Crystal  System  Theory  Remark  Boron-11 quadrupole coupling constant (QCC) [MHz]  N↑ − N↓ in the atom's Voronoi cell [electrons]
c-BN  interstitial hydrogen complexed with substitutional oxygen on the nitrogen site, charge +1, spin 1/2, about C3v symmetry, nucleus: B with 4 N at 1.55 to 1.59 Å, 2.68 Å from the atom with the most spin, mean of 6 alike  r²SCAN on HSE06 geometries  this charge is never the stable one  -0.29  0.003